* BaCaMgTe3 (Cmcm), neutral V_Te center (6-fold site), 36-atom cell, from the pure elements: r²SCAN formation energy 3.88 eV
* TaSn2S3Se3 (P3m1), neutral S_Se center (site 1 of 3), 36-atom cell, from the pure elements: rVV10 formation energy -0.42 eV
* NaGaAs (C2/m), neutral Na vacancy, 36-atom cell, from the pure elements: GGA-PBEsol formation energy 1.29 eV
* W3Rh5 (Amm2), neutral V_W center (site 3 of 3), 32-atom cell, Rh-rich: MACE-MPA-0 (machine-learned potential) formation energy 1.70 eV
* Ta5Nb2MoC8 (C2/m), neutral Nb-on-Ta antisite (site 2 of 4), 32-atom cell, from the pure elements: HSE (remark: doubtful: it includes the strain energy of another functional's geometry) formation energy 0.04 eV
* ordered GaP0.375As0.625 (Cm), neutral V_As center (site 2 of 5), 32-atom cell, from the pure elements: LDA (remark: doubtful: it includes the strain energy of another functional's geometry) formation energy 3.10 eV
* Sc4PdGa3 (P4/mmm), neutral Sc-on-Ga antisite (site 2 of 2), 32-atom cell, from the pure elements: HSE (remark: doubtful: it includes the strain energy of another functional's geometry) formation energy 1.87 eV
* WMo3S2Te6 (Imm2), neutral W interstitial, 24-atom cell, from the pure elements: HSE (remark: doubtful: it includes the strain energy of another functional's geometry) formation energy 4.29 eV
* SrMo2Si2C (P4/mmm), neutral H interstitial, 24-atom cell, from the pure elements: rev-vdW-DF2 (remark: doubtful: it includes the strain energy of another functional's geometry) formation energy 0.31 eV
* PdSn2 (Fm-3m), neutral O_i center, 24-atom cell, Pd-rich: optB88-vdW (remark: doubtful: it includes the strain energy of another functional's geometry) formation energy -0.80 eV
* Ca2CuZn4Ge3 (P-4m2), neutral Cu interstitial, 30-atom cell, from the pure elements: MACE-MPA-0 (machine-learned potential) formation energy 1.05 eV
* AlB2P3 (P3m1), neutral Al vacancy (site 1 of 2), 36-atom cell, from the pure elements: GGA-PBEsol formation energy 0.57 eV
* Hg2Zn4SeTe5 (Cm), neutral V_Zn center (site 3 of 4), 36-atom cell, from the pure elements: LAK (remark: doubtful: it includes the strain energy of another functional's geometry) formation energy 2.43 eV
* MnCu2O5 (C2/m), neutral Cu_Mn center, 32-atom cell, from the pure elements: r2SCAN+rVV10 (remark: doubtful: it includes the strain energy of another functional's geometry) formation energy 6.01 eV
* CdAs2 (cadmium diarsenide) (P4_12_12), neutral H_i center, 24-atom cell, As-rich: BEEF-vdW (remark: doubtful) formation energy 1.13 eV
* ordered In0.375Al0.625P0.75Sb0.25 (Cm), neutral Cu_i center, 48-atom cell, from the pure elements: GGA-PBEsol (remark: doubtful: a label or description may not fit the structure that was computed) formation energy 0.66 eV
* ordered K0.5Na0.5AuSe (Amm2), neutral Se_Au center, 24-atom cell, from the pure elements: mBEEF (remark: doubtful: it includes the strain energy of another functional's geometry) formation energy 1.20 eV
* Ru5Pt3 (Cmm2), neutral Pt-on-Ru antisite (next to 6 Pt and 6 Ru), 32-atom cell, Ru-rich: PET-MAD-S 1.6 (machine-learned potential) formation energy 0.26 eV
* BaCdOSe (P6_3mc), neutral V_O center, 32-atom cell, from the pure elements: GGA-PBEsol formation energy 3.79 eV
* NiCN2 (Cmcm), neutral Ni vacancy, 32-atom cell, from the pure elements: GGA-PBEsol formation energy 0.95 eV
* GaAlBP3 (P3m1), neutral B_P center (site 2 of 6), 48-atom cell, from the pure elements: r²SCAN formation energy 2.92 eV
* Sr2CaIr (Pnma), neutral Ir vacancy, 32-atom cell, from the pure elements: HSE (remark: doubtful: it includes the strain energy of another functional's geometry) formation energy 0.97 eV
* La3Cu4Zn7 (C2/m), neutral Zn-on-Cu antisite (5-fold site), 28-atom cell, from the pure elements: MACE-MPA-0 (machine-learned potential) formation energy -0.17 eV
* HfZr2V2N5 (R-3m), neutral v_N center (next to 3 V and 3 Zr), 40-atom cell, from the pure elements: GGA-PBEsol (remark: doubtful) formation energy 2.04 eV